Computed values

Within scalar-relativistic r2SCAN, an isolated pair of neutral Ca and Sc atoms (lowest electronic state found, head-on collision, by centre-of-mass energy) (remark: not checked against measurements) is found to have a distance of closest approach (at 1 eV) of 2.121 Å, a distance of closest approach (at 3 eV) of 1.852 Å, a distance of closest approach (at 10 eV) of 1.549 Å, a distance of closest approach (at 30 eV) of 1.270 Å, a distance of closest approach (at 100 eV) of 0.956 Å and a distance of closest approach (at 300 eV) of 0.717 Å.
Within scalar-relativistic PBE0, the Co + Pd system (two neutral atoms in free space) (head-on impact, CM-frame energies, lowest electronic state obtained) (remark: not checked against measurements) is found to have a distance of closest approach (at 1000 eV) of 0.604 Å and a distance of closest approach (at 3000 eV) of 0.4309 Å.
the He + Pt system (two neutral atoms in free space) (head-on impact, CM-frame energies, lowest electronic state obtained) was studied in scalar-relativistic Hartree-Fock (remark: not checked against measurements), where its distance of closest approach (at 300 eV) equals 0.4763 Å, its distance of closest approach (at 1000 eV) equals 0.303 Å and its distance of closest approach (at 3000 eV) equals 0.1854 Å.
Within scalar-relativistic CCSD(T), the Ca + Sn system (two neutral atoms in free space) (head-on impact, CM-frame energies, lowest electronic state obtained) (remark: not checked against measurements) is found to have a distance of closest approach (at 1000 eV) of 0.603 Å and a distance of closest approach (at 3000 eV) of 0.4107 Å.
Within scalar-relativistic r2SCAN, an isolated pair of neutral Ca and Kr atoms (lowest electronic state found, head-on collision, by centre-of-mass energy) (remark: not checked against measurements) is found to have a distance of closest approach (at 1 eV) of 2.473 Å, a distance of closest approach (at 3 eV) of 2.124 Å, a distance of closest approach (at 10 eV) of 1.770 Å, a distance of closest approach (at 30 eV) of 1.442 Å, a distance of closest approach (at 100 eV) of 1.087 Å and a distance of closest approach (at 300 eV) of 0.807 Å.
Within scalar-relativistic LDA, the As + Cd system (two neutral atoms in free space) (head-on impact, CM-frame energies, lowest electronic state obtained) (remark: not checked against measurements) is found to have a distance of closest approach (at 1000 eV) of 0.643 Å and a distance of closest approach (at 3000 eV) of 0.4616 Å.
Within scalar-relativistic r2SCAN, the V + I system (two neutral atoms in free space) (head-on impact, CM-frame energies, lowest electronic state obtained) (remark: not checked against measurements; r2SCAN's free V atom has a configuration that isn't the lowest in CCSD(T)) is found to have a distance of closest approach (at 1 eV) of 1.929 Å, a distance of closest approach (at 3 eV) of 1.847 Å, a distance of closest approach (at 10 eV) of 1.670 Å, a distance of closest approach (at 30 eV) of 1.434 Å and a distance of closest approach (at 100 eV) of 1.137 Å.
Within scalar-relativistic PBE0, the Mg + Kr system (two neutral atoms in free space) (head-on impact, CM-frame energies, lowest electronic state obtained) (remark: not checked against measurements) is found to have a distance of closest approach (at 1000 eV) of 0.4822 Å and a distance of closest approach (at 3000 eV) of 0.3152 Å.
Within scalar-relativistic LDA, the Al + Zn system (two neutral atoms in free space) (head-on impact, CM-frame energies, lowest electronic state obtained) (remark: not checked against measurements) is found to have a distance of closest approach (at 1 eV) of 1.897 Å, a distance of closest approach (at 3 eV) of 1.721 Å, a distance of closest approach (at 10 eV) of 1.447 Å, a distance of closest approach (at 30 eV) of 1.157 Å, a distance of closest approach (at 100 eV) of 0.887 Å and a distance of closest approach (at 300 eV) of 0.677 Å.
Within scalar-relativistic Hartree-Fock, the Cl + W system (two neutral atoms in free space) (head-on impact, CM-frame energies, lowest electronic state obtained) (remark: not checked against measurements) is found to have a distance of closest approach (at 300 eV) of 0.829 Å, a distance of closest approach (at 1000 eV) of 0.590 Å and a distance of closest approach (at 3000 eV) of 0.4175 Å.
Within scalar-relativistic CCSD(T), the Na + Te system (two neutral atoms in free space) (head-on impact, CM-frame energies, lowest electronic state obtained) (remark: not checked against measurements) is found to have a distance of closest approach (at 1 eV) of 2.008 Å, a distance of closest approach (at 3 eV) of 1.855 Å, a distance of closest approach (at 10 eV) of 1.579 Å, a distance of closest approach (at 30 eV) of 1.282 Å, a distance of closest approach (at 100 eV) of 0.996 Å and a distance of closest approach (at 300 eV) of 0.762 Å.
Within scalar-relativistic MP2, the Mn + Ni system (two neutral atoms in free space) (head-on impact, CM-frame energies, lowest electronic state obtained) (remark: not checked against measurements; less sure, as one determinant describes the pair poorly) is found to have a distance of closest approach (at 1 eV) of 1.808 Å, a distance of closest approach (at 3 eV) of 1.555 Å and a distance of closest approach (at 1000 eV) of 0.519 Å.
the Kr + Ta system (two neutral atoms in free space) (head-on impact, CM-frame energies, lowest electronic state obtained) was studied in scalar-relativistic ωB97M-V (remark: not checked against measurements; lacks spin-orbit coupling, which matters here), where its distance of closest approach (at 1 eV) equals 2.401 Å, its distance of closest approach (at 3 eV) equals 2.102 Å, its distance of closest approach (at 10 eV) equals 1.790 Å, its distance of closest approach (at 30 eV) equals 1.499 Å and its distance of closest approach (at 100 eV) equals 1.190 Å.
an isolated pair of neutral Sc and Ta atoms (lowest electronic state found, head-on collision, by centre-of-mass energy) was studied in scalar-relativistic MP2 (remark: not checked against measurements), where its distance of closest approach (at 300 eV) equals 0.835 Å, its distance of closest approach (at 1000 eV) equals 0.612 Å and its distance of closest approach (at 3000 eV) equals 0.4377 Å.
Within scalar-relativistic CCSD(T), the Al + Kr system (two neutral atoms in free space) (head-on impact, CM-frame energies, lowest electronic state obtained) (remark: not checked against measurements) is found to have a distance of closest approach (at 1 eV) of 2.370 Å, a distance of closest approach (at 3 eV) of 2.002 Å, a distance of closest approach (at 10 eV) of 1.639 Å, a distance of closest approach (at 30 eV) of 1.334 Å, a distance of closest approach (at 100 eV) of 0.994 Å and a distance of closest approach (at 300 eV) of 0.722 Å.
Within scalar-relativistic Hartree-Fock, an isolated pair of neutral Si and S atoms (lowest electronic state found, head-on collision, by centre-of-mass energy) (remark: not checked against measurements) is found to have a distance of closest approach (at 1000 eV) of 0.417 Å and a distance of closest approach (at 3000 eV) of 0.251 Å.
the C + Hg system (two neutral atoms in free space) (head-on impact, CM-frame energies, lowest electronic state obtained) was studied in scalar-relativistic ωB97M-V (remark: not checked against measurements), where its distance of closest approach (at 1 eV) equals 1.699 Å, its distance of closest approach (at 3 eV) equals 1.560 Å, its distance of closest approach (at 10 eV) equals 1.349 Å, its distance of closest approach (at 30 eV) equals 1.126 Å, its distance of closest approach (at 100 eV) equals 0.875 Å and its distance of closest approach (at 300 eV) equals 0.666 Å.
Within scalar-relativistic r2SCAN, the Ti + Pd system (two neutral atoms in free space) (head-on impact, CM-frame energies, lowest electronic state obtained) (remark: not checked against measurements) is found to have a distance of closest approach (at 1000 eV) of 0.595 Å and a distance of closest approach (at 3000 eV) of 0.4097 Å.
the F + S system (two neutral atoms in free space) (head-on impact, CM-frame energies, lowest electronic state obtained) was studied in scalar-relativistic ωB97M-V (remark: not checked against measurements), where its distance of closest approach (at 1000 eV) equals 0.3431 Å and its distance of closest approach (at 3000 eV) equals 0.2103 Å.
Within scalar-relativistic PBE0, an isolated pair of neutral Ti and Pb atoms (lowest electronic state found, head-on collision, by centre-of-mass energy) (remark: not checked against measurements) is found to have a distance of closest approach (at 300 eV) of 0.894 Å, a distance of closest approach (at 1000 eV) of 0.652 Å and a distance of closest approach (at 3000 eV) of 0.4637 Å.
the Ir + Pt system (two neutral atoms in free space) (head-on impact, CM-frame energies, lowest electronic state obtained) was studied in scalar-relativistic Hartree-Fock (remark: not checked against measurements; lacks spin-orbit coupling, which matters here), where its distance of closest approach (at 1 eV) equals 2.104 Å, its distance of closest approach (at 3 eV) equals 1.956 Å, its distance of closest approach (at 10 eV) equals 1.742 Å, its distance of closest approach (at 30 eV) equals 1.508 Å, its distance of closest approach (at 100 eV) equals 1.244 Å and its distance of closest approach (at 300 eV) equals 1.013 Å.
Within scalar-relativistic r2SCAN, the Cs + Ta system (two neutral atoms in free space) (head-on impact, CM-frame energies, lowest electronic state obtained) (remark: not checked against measurements) is found to have a distance of closest approach (at 300 eV) of 1.012 Å, a distance of closest approach (at 1000 eV) of 0.753 Å and a distance of closest approach (at 3000 eV) of 0.555 Å.
Within scalar-relativistic LDA, the Na + W system (two neutral atoms in free space) (head-on impact, CM-frame energies, lowest electronic state obtained) (remark: not checked against measurements) is found to have a distance of closest approach (at 300 eV) of 0.738 Å, a distance of closest approach (at 1000 eV) of 0.526 Å and a distance of closest approach (at 3000 eV) of 0.3618 Å.
the Sn + Os system (two neutral atoms in free space) (head-on impact, CM-frame energies, lowest electronic state obtained) was studied in scalar-relativistic PBE0 (remark: not checked against measurements), where its distance of closest approach (at 300 eV) equals 0.995 Å, its distance of closest approach (at 1000 eV) equals 0.748 Å and its distance of closest approach (at 3000 eV) equals 0.551 Å.